The H adatom on the (111) surface of cubic rhodium (space group Fm$\bar{3}$m) (unreconstructed vicinal (332), close-packed B-type steps (triangular microfacet), terrace width 12.3 Å, one H per 8.0 Å of step length, H at a step site bound to 2 step-edge and 1 step-foot Rh) was studied in PBEsol (remark: not checked against measurements), where its relative energy ΔE with respect to the most favorable terrace site equals 0.11 eV.

Within RPBE on rescaled PBEsol geometries, the I adatom on the (100) surface of cubic copper (space group Fm$\bar{3}$m) (unreconstructed vicinal (9 $\bar{1}$ 1) surface, steps along [011], terrace width 11.4 Å, one I per 7.6 Å of step length, I at a step site, bound to 2 step-edge and 2 terrace Cu atoms) (remark: not checked against measurements) is found to have a relative energy ΔE with respect to the most favorable terrace site of -0.06 eV.